First-principles data

When Ba10Tb6O15I8 (space group Pmmm) is calculated with r2SCAN+rVV10, the calculated density is 5.51 g/cm^3 and the energy above the lowest-energy combination of other phases is 76 meV/atom.

We ran r2SCAN on CdPd2Mg (space group I4/mmm, no. 139) and found that its calculated density is 8.89 g/cm^3, its cohesive energy (E_coh) is 3.34 eV per atom and its electronic density of states at the Fermi level N(E_F) is 0.23 per eV per atom.

When CuKF4 (space group P4/mbm, no. 127) is calculated with r2SCAN, the calculated density is 3.60 g/cm^3, the energy above the lowest-energy combination of other phases is -8 meV/atom and the cohesive energy (E_coh) is 3.57 eV per atom.

We ran PBEsol on Ho4Ba3O9 (space group R3, no. 146) and found that its calculated density is 7.66 g/cm^3.

When aluminum bromide (AlBr3) (space group P2_1/c, no. 14) is calculated with r2SCAN+D4, the calculated density is 3.33 g/cm^3 and the energy above the lowest-energy combination of other phases is 14 meV/atom. Experiment gives it a density of 3.2 g/cm³ (given as relative density).

When PbZnRh2Li4 (space group I-42d, no. 122) is calculated with PBE, the calculated density is 7.00 g/cm^3, the energy above the lowest-energy combination of other phases is 5 meV/atom, the cohesive energy (E_coh) is 3.04 eV per atom and the electronic density of states at the Fermi level N(E_F) is 0.36 per eV per atom.

We ran PBE+U on FeVF8 (space group P21) and found that its calculated density is 2.73 g/cm^3.

When YPtP (space group P63/mmc) is calculated with r2SCAN, the calculated density is 9.19 g/cm^3, the energy above the lowest-energy combination of other phases is -86 meV/atom, the cohesive energy (E_coh) is 5.91 eV per atom and the electronic density of states at the Fermi level N(E_F) is 0.31 per eV per atom.

When Rh2O3(II)-type alumina is calculated with r2SCAN, the calculated density is 4.07 g/cm^3, the energy above the lowest-energy combination of other phases is 101 meV/atom and the cohesive energy (E_coh) is 6.35 eV per atom. Experiment gives Al2O3 (phase not stated) a density of 3.9 g/cm³ (alumina) and a cohesive energy of 6.33 eV per atom (atomization enthalpy at 298 K, from measured heats, thermochemical cycle).

When VMgLiO4 (space group Cmcm, no. 63) is calculated with r2SCAN, the calculated density is 3.24 g/cm^3, the energy above the lowest-energy combination of other phases is -5 meV/atom and the cohesive energy (E_coh) is 5.50 eV per atom.

We ran r2SCAN+U on Rb3Fe2F7 (space group I4/mmm) and found that its calculated density is 4.28 g/cm^3.

When nickel trifluoride (NiF3) (space group P312, no. 149) is calculated with r2SCAN+U, the calculated density is 4.65 g/cm^3 and the energy above the lowest-energy combination of other phases is 21 meV/atom.

We ran r2SCAN on CdRh2Mg (space group Fm-3m, no. 225) and found that its calculated density is 9.11 g/cm^3, its energy above the lowest-energy combination of other phases is 36 meV/atom, its cohesive energy (E_coh) is 3.69 eV per atom and its electronic density of states at the Fermi level N(E_F) is 0.56 per eV per atom.

When NbB3C3 (space group Pm-3n, no. 223) is calculated with PBE, the calculated density is 5.06 g/cm^3, the energy above the lowest-energy combination of other phases is 1016 meV/atom, the cohesive energy (E_coh) is 6.35 eV per atom and the electronic density of states at the Fermi level N(E_F) is 0.58 per eV per atom.

When barium orthothiophosphate (Ba3P2S8) (space group R-3m, no. 166) is calculated with r2SCAN+rVV10, the calculated density is 3.72 g/cm^3, the energy above the lowest-energy combination of other phases is 41 meV/atom and the cohesive energy (E_coh) is 4.43 eV per atom.

We ran r2SCAN+U on SrThTi2O6 (space group Pmc21) and found that its calculated density is 6.76 g/cm^3 and its energy above the lowest-energy combination of other phases is 28 meV/atom.